Formula, Symmetry, System, Theory, Polarization extinction ratio (PER) of the wire grid at 190 nm [dB], WGP transmittance at 190 nm [%]
Zr2Ca3O7, No. 139, "gap: HSE06, wavelength: 190, period: 100, width: 30, height: 150", "Meep, on r²SCAN with the gap of HSE06", 18.7, 20